DFT results

surface reaction SiHI₃_ads → SiI₃_ads + H_ads on tetragonal MoSi₂(110) terminated by both Mo and Si atoms by r²SCAN+rVV10//rev-vdW-DF2 (remark: the same calculation in rev-vdW-DF2 missed its lab check; it probably has a faster way to split) -> activation barrier from the adsorbed reactant 0.66 eV, energy of the transition state relative to the gas-phase reactant -2.33 eV
Al(CH₃)₃(ads) → Al(CH₃)₂(ads) + CH₃(ads) on the Al-terminated (100) surface of RuAl at a CO precoverage of 11.2 nm⁻², in-plane cell area 1.07 nm² by rev-vdW-DF2 (remark: this method missed its lab check on clean surfaces' barriers; it may split as it lands; the surface itself rearranges; the layer rearranges into a higher form than its reference, and a lower one may exist; the path may rise further; only an estimate, as no saddle converged) -> activation barrier from the adsorbed reactant 4.17 eV
reaction NiCp2* → Ni(Cp)* + (Cp)* on Ni/Si-terminated NiSi(111) precovered with 1.3 (Cp) per nm², in-plane cell area 1.54 nm² by optB88-vdW//rev-vdW-DF2 (remark: the same calculation in rev-vdW-DF2 missed its lab check on clean surfaces' barriers; the saddle is mainly another motion than the bond's breaking) -> activation barrier from the adsorbed reactant 0.93 eV
Co(Me-amd)(a) → Co(a) + Me-amd(a) on Co,Si-terminated CoSi₂(110), Me-amd: N,N'-dimethylacetamidinate by r²SCAN+rVV10//rev-vdW-DF2 (remark: the same calculation in rev-vdW-DF2 missed its lab check) -> activation barrier from the adsorbed reactant 0.48 eV
reaction Ti(N(CH3)2)2Cl2* → Ti(CH3NCH2)(N(CH3)2)Cl2* + H* on Si-terminated C54-TiSi2(111) precovered with 8.8 Si per nm², in-plane cell area 1.36 nm² by RPBE//rev-vdW-DF2 (remark: the reactant is unbound in this method, so this means little) -> activation barrier from the adsorbed reactant 0.72 eV
the reaction Ru(dmbd)(CO)3* → Ru(CH3C(CH)C(CH2)CH3)(CO)3* + H* on Ru(10-15) precovered with 5.9 O per nm², 1.69 nm² cell, dmbd: 2,3-dimethylbutadiene by optB88-vdW//rev-vdW-DF2 (remark: the same calculation in rev-vdW-DF2 missed its lab check on clean surfaces' barriers; the search may have missed a lower arrangement of the layer) -> activation barrier from the adsorbed reactant 1.41 eV, energy of the transition state relative to the gas-phase reactant -1.71 eV
the reaction Rh(CH2CHCH2)(CO)2* → Rh(CO)2* + CH2CHCH2* on Al/Rh-terminated RhAl(110) precovered with 7.9 H per nm², 1.01 nm² cell by r²SCAN+rVV10//rev-vdW-DF2 (remark: the same calculation in rev-vdW-DF2 missed its lab check on clean surfaces' barriers; the surface itself rearranges; the layer rearranges into a higher form than its reference, and a lower one may exist) -> activation barrier from the adsorbed reactant 2.07 eV, energy of the transition state relative to the gas-phase reactant -0.51 eV, energy of the transition state less that on the clean surface, both relative to the gas 2.31 eV
elementary step AlHF* + * → AlH* + F* on NiAl(100) with Al termination by RPBE//rev-vdW-DF2 -> activation barrier from the adsorbed reactant 0.66 eV
the reaction Ir(EtCp)(chd)* → Ir(EtCp)* + chd* on Ir(211) precovered with 7.7 CO per nm², 1.82 nm² cell, chd: 1,3-cyclohexadiene by RPBE//rev-vdW-DF2 (remark: an adsorbate's ring lies on the surface, and has nearly left its metal; the barrier may be far too high, as the path may not begin at the reactant's lowest pose; the saddle has no imaginary mode on a rigid slab; the reactant is unbound in this method, so this means little) -> activation barrier from the adsorbed reactant 0.90 eV
reaction Ni(CO)* → Ni* + CO* on Si-terminated NiSi2(111) precovered with 15.6 Ni per nm², in-plane cell area 1.15 nm² by r²SCAN+rVV10//rev-vdW-DF2 (remark: the same calculation in rev-vdW-DF2 missed its lab check on clean surfaces' barriers) -> activation barrier from the adsorbed reactant 0.83 eV, reverse activation barrier from the separately adsorbed products 0.55 eV
the reaction N2H4* → 2 NH2* on Rh(211) precovered with 1.7 (EtCp) per nm², 1.78 nm² cell by r²SCAN+rVV10//rev-vdW-DF2 (remark: the same calculation in rev-vdW-DF2 missed its lab check on clean surfaces' barriers; the slab's lower magnetic state isn't used) -> activation barrier from the adsorbed reactant 0.39 eV, reverse activation barrier from the separately adsorbed products 2.77 eV
the reaction CHNH* → CNH* + H* on Al/Cu-terminated θ-CuAl2(101) by rev-vdW-DF2 (remark: this method missed its lab check) -> activation barrier from the adsorbed reactant 1.65 eV